First-principles data

The (110) surface of HfSiO4 (I41/amd) (4.7 Å film) was studied in PBE, where its electron affinity (EA) equals 3.87 eV.